Simulation summary

Q: What does PBEsol ΔSCF on r2SCAN+rVV10 geometries give for an N atom (bonded to 3 H, and to Al of the surface; donating an H bond to N) of intact adsorbed NH3 on pristine AlN(10-10) (1.08 nm⁻² coverage) (remark: not checked against measurements)?
A: The XPS chemical shift of N 1s vs. N bonded to 3 H in NH3(g) is 0.14 eV.